Computed values

HSE06 run on BaWO4 in I41/amd finished: elastic stiffness coefficient c33 = 129.7 GPa, elastic stiffness coefficient c44 = 16.15 GPa, Poisson's ratio from the Hill-averaged bulk and shear moduli = 0.368, polycrystalline P-wave velocity = 3.695 km/s, aggregate shear-wave velocity VS = 1.690 km/s, Debye temperature from elastic constants = 211.1 K
SevenNet-0 (machine-learned potential) run on GaSnO3 in P-31m finished: lowest Γ-point phonon frequency excluding acoustic modes (imaginary reported as negative) = 109.9 cm^-1
B3PW91 run on Hg6S5Se in P31m (remark: doubtful: the run may have ended in a false, metastable or unconverged electronic or spin state) finished: calculated minimum direct band gap = 0.328 eV
HSE03 run on CrRu8 in I4/mmm finished: lowest Γ-point phonon frequency excluding acoustic modes (imaginary reported as negative) = 109.7 cm^-1
HSE06 run on Pd3Cd in Pm-3m finished: density of states within about 0.2 eV of the Fermi energy = 0.628 states/eV per atom, Fermi-surface average of vF = 5.891 10⁵ m/s
HSE06 run on Au5Ag4Bi in P3m1 finished: formation energy from the elements = 0.12 eV atom⁻¹
LDA run on CsRbAg6Te4 in C2/m finished: directional harmonic mean hole mass ⟨1/mh*⟩⁻¹ = 0.572 mₑ
r2SCAN run on V4CdO10 in Amm2 finished: volume per atom = 14.7 Å3/atom
HSE06 run on V4WC4N in R-3m, cell parameters taken from Ti4WC4N finished: calculated Eg = 0.00 eV
PET-MAD-S 1.6 (machine-learned potential) run on SrAu5Zn in I-4m2 (remark: without LO-TO splitting) finished: highest phonon wavenumber at q = 0 (without LO–TO splitting) = 171 cm^-1
GLLB-SC run on Mg6Te5Se in C2/m (remark: doubtful) finished: electron effective mass = 0.27 mₑ
r2SCAN+D3(BJ) run on C2HgN2Se2 in P21/c, -2% axial strain in the [010] direction finished: calculated minimum direct band gap = 2.531 eV
PBEsol run on rosiaite (PbSb2O6), +0.75% axial strain in the [1-100] direction finished: average lateral strain = -0.289 %
SevenNet-l3i5 (machine-learned potential) run on NiAgIn4 in P4/mmm (remark: without LO-TO splitting) finished: highest phonon wavenumber at q = 0 (without LO–TO splitting) = 147 cm^-1
HSE06 run on AgHF2 in P63/mmc, under biaxial strain of +1.6% in the (0001) plane finished: volume per atom = 14.9 Å3/atom
HSE06+D3 run on C6H6In2F2Se4 in P-1, at 1 gigapascals finished: calculated Eg = 3.75 eV